Calculated properties

When CaBi₂Te₄ (Pnma, orthorhombic) is calculated with HSE06 hybrid DFT, the calculated VBM–CBM gap is 1.35 eV.
We ran r2SCAN meta-GGA on Y2TaReN6 (R3) and found that its net magnetization is 0.00 μ_B/atom.
When CsBeAuS2 (Fmmm) is calculated with HSEsol, the formation enthalpy is -0.95 eV/atom.
We ran r2SCAN meta-GGA on WBO₄ (I4₁/a, tetragonal) and found that its B_0 is 359 GPa.
When CuGaO(PO4) (C2/m) is calculated with r2SCAN meta-GGA, the formation enthalpy is -1.90 eV/atom.
When GdBeGa (P6₃/mmc, hexagonal) is calculated with r2SCAN meta-GGA, the cell volume per atom is 18.9 Å^3/atom.
We ran r2SCAN meta-GGA on ScNi₄B₂ (I4₁/amd, tetragonal) and found that its dissimilarity of the filled nickel d states to those of palladium is 0.30 eV.
When TlBi₃O₄Cl₂ (P4/mmm, tetragonal) is calculated with HSE06 hybrid DFT, the calculated lowest direct bandgap is 1.14 eV.
When K₅NaS₃ (Amm2, orthorhombic) is calculated with HSEsol, the cell volume per atom is 27.7 Å^3/atom.
We ran DFT (PBE) on lithium antimonate (Fddd, orthorhombic) and found that its formation enthalpy is -1.58 eV/atom.
We ran r2SCAN meta-GGA on SrMgVN₃ (Cc, monoclinic) and found that its cell volume per atom is 14.3 Å^3/atom.
When BaTbCuO₂(BO₃) (P4bm, tetragonal) is calculated with r2SCAN meta-GGA, the formation enthalpy is -2.76 eV/atom.
When Cr₂VO₆ (P1̄, triclinic) is calculated with r2SCAN+U (remark: the magnetic order is undecided), the highest magnetic moment on any atom is 2.34 Bohr magnetons, the magnetization is 0.56 T and the energy of the lowest non-ferromagnetic order relative to the ferromagnetic state is 0.0 meV per magnetic atom.
When MnCo₃N (P4/mmm, tetragonal) is calculated with r2SCAN meta-GGA, the density is 7.60 g/cm³, the energy of cohesion is 4.50 eV/atom and the D(E_F) is 0.66 per eV per atom.
We ran r2SCAN+rVV10 on cubic perovskite KOsO₃ and found that its formation enthalpy is -1.49 eV/atom.
We ran r2SCAN meta-GGA on CaAgCu₄O₈ (I4̄, tetragonal) (remark: the magnetic order is undecided) and found that its net magnetization is 0.07 μ_B/atom.